DFT results

Formula & System & Method & Remark & Result \\
\hline
amorphous ternary oxide containing indium and gallium in a mole ratio of 1 to 5 & Ga atom (bonded to 5 O at 1.84 to 2.27 Å), pristine, quenched model 5 & HSE06 on r2SCAN geometries & such values missed their lab check; a learned potential made the glass; the sign means little, as η is near 1 & ⁷¹Ga QCC (C_Q) 18.1 MHz \\
amorphous ternary oxide containing gallium and zinc in a mole ratio of 2 to 1 & Ga atom (bonded to 4 O; to 5 O without the defect; 3.70 Å from the defect) at interstitial H (charge +1; as a hydroxyl; nearest metals Ga at 2.4 Å, Ga at 2.5 Å, Zn at 2.5 Å, Ga at 2.6 Å and Ga at 3.4 Å) & r2SCAN meta-GGA & such values missed their lab check; a learned potential made the glass; includes a lasting rearrangement of the glass & ⁷¹Ga QCC (C_Q) 19.5 MHz; electric field gradient asymmetry parameter 0.32 \\
amorphous Ga2O3 (a-Ga2O3) & Ga atom (bonded to 4 O; 3.41 Å from the defect) at an O vacancy holding two H (charge 0; as two H on metals; the missing O was bonded to 3 Ga; nearest metals Ga at 1.9 Å, Ga at 2.2 Å, Ga at 2.6 Å, Ga at 2.7 Å and Ga at 2.9 Å) & LAK on r2SCAN geometries & such values missed their lab check; a learned potential made the glass & ⁷¹Ga QCC (C_Q) 20.9 MHz \\
amorphous ternary oxide containing gallium and zinc in a mole ratio of 5 to 1 & Ga atom (bonded to 6 O; 3.56 Å from the defect) at interstitial H (charge -1; as H on metal; nearest metals Zn at 1.7 Å, Ga at 1.7 Å, Zn at 2.5 Å, Ga at 2.9 Å and Ga at 3.1 Å) & r2SCAN meta-GGA & such values missed their lab check; a learned potential made the glass; usually not the lowest form at this charge & ⁷¹Ga QCC (C_Q) 21.0 MHz; electric field gradient asymmetry parameter 0.81 \\